r2SCAN with spin-orbit coupling gives BiHgF3 [R3m] a valence-band-edge valley splitting calculated with r²SCAN of 0.000 meV.

r2SCAN with spin-orbit coupling gives K2Na3LiSb2 [R3m, #160] a valence-band-edge valley splitting calculated with r²SCAN of 0.000 meV.

r2SCAN with spin-orbit coupling gives Te3S [P3_121, #152] a valence-band-edge valley splitting calculated with r²SCAN of 190 meV.

r2SCAN with spin-orbit coupling predicts that Bi2GeTe4 [R3m] has a valence-band-edge valley splitting calculated with r²SCAN of 0.000 meV.

r2SCAN with spin-orbit coupling predicts that Bi3Te2Cl5 [P3, #143] has a valence-band-edge valley splitting calculated with r²SCAN of 0.000 meV.

r2SCAN with spin-orbit coupling gives Hf3SnO8 [P2, #3] a valence-band-edge valley splitting calculated with r²SCAN of 0.000 meV.

r2SCAN with spin-orbit coupling gives Tl2PtI6 [Fm-3m, #225] a valence-band-edge valley splitting calculated with r²SCAN of 0.000 meV.

r2SCAN with spin-orbit coupling gives Cd3PoSe2 [Imm2, #44] a valence-band-edge valley splitting calculated with r²SCAN of 0.000 meV.